CaPbSe2 (I41/amd, No. 141) was studied in HSE06 with spin-orbit coupling where it matters, where its electron effective mass m* equals 0.23 m0.

Within PBEsol, Hf2Ta2C2SbP (P-6m2, No. 187) is found to have a shear elastic modulus of 98 GPa and an elastic modulus (E) of 251 GPa.

Within r2SCAN, YPd5Zn2 (I4/mmm, No. 139) is found to have a ΔH_f of -0.73 eV atom⁻¹.

Within r2SCAN, the (100) surface of CeS (Fm-3m) is found to have a surface formation energy of 0.74 J m-2.

Within r2SCAN+rVV10, Ru2TiSb (I4/mmm) is found to have a cell volume per atom of 15.3 Å^3/atom.

Within Boltzmann equation in r2SCAN+U, with Ni's mass set to 24.3, Mg11NiO12 (P4/mmm, No. 123) (temperature: 300, grain: 20, mass of: Ni, mass: 24.3) is found to have an average frequency-normalised phonon broadening at 300 K from Boltzmann transport in r2SCAN+U with a modified mass for one element of 0.69 %, a relative contribution of four-phonon processes to the scattering of heat-carrying modes at 300 K, from the r²SCAN+U Boltzmann transport equation with the atomic mass of one element modified of 8.8 % and a mean free path above which phonons carry half of the heat at 300 K (Boltzmann transport equation, r²SCAN+U, altered mass for one element) of 42.7 nm.

Within r2SCAN+rVV10, V6SiAs (Pm-3, No. 200) is found to have a ρ of 6.61 g/cc, an E_coh of 5.21 eV atom⁻¹ and a D(E_F) of 1.111 per eV per atom.

Within a fit to the RPA's screening (on r2SCAN's bands), ordered Cs2TeSe1.5S0.5 (P1, No. 1) is found to have an inverse screening length of 1.13 Å⁻¹.

BeZnGe2As4 (I-42m) was studied in Boltzmann equation in the hybrid HSE06 (remark: k-mesh untested), where its anisotropy factor κ_lat(max)/κ_lat(min) at T = 300 K from the BTE with the HSE06 hybrid functional equals 1.32, its lattice thermal conductivity along the least conductive direction at 300 K (BTE, HSE06) equals 24.62 W/(m·K) and its orientationally averaged κ_ph at T = 300 K from the BTE with HSE06 force constants equals 29.84 W/(m·K).

TbAl (Pm-3m) was studied in r2SCAN (remark: 4f moments left out), where its magnetic moment per atom equals 0.00 μB per atom.

YGeTaO6 (P312, No. 149) was studied in r2SCAN, where its cell volume per atom equals 12.2 Å^3/atom.

MgTeS3 (R3c) was studied in r2SCAN, where its electronic part of the relative permittivity (ε_el) equals 9.90.

Within r2SCAN, Hf2Zr6C3 (R-3m, No. 166) is found to have a computed band-gap energy of 0.00 eV.

Within r2SCAN with independent particles and HSE06's gap, Tl4MgNb2O8 (C2/m, No. 12) is found to have a V-number of 14.1, a polarization anisotropy of the absorption onset of 0.58 eV, a high-frequency dielectric constant ε_∞ in the independent-particle approximation of 4.37, a theoretical maximum solar cell efficiency for a film 500 nm thick of 1.7 % and an optical absorption coefficient α at 589 nm of 0.00 per μm.

Within optB86b-vdW, GeP2 (P-3m1, No. 164) is found to have a magnetic moment per atom of 0.00 μB per atom.

Within r2SCAN, Cu3Co3S8 (R-3m, No. 166) is found to have a cell volume per atom of 15.3 Å^3/atom.